Computed values

AuNCO (Cmcm, #63) by DD-r2SCANH+SOC => calculated minimum direct band gap 2.420 eV
TlCuSe (P63/mmc), on the lattice of KCuSe by HSE12 => calculated minimum direct band gap 1.058 eV, median ħω of optical transitions 4.129 eV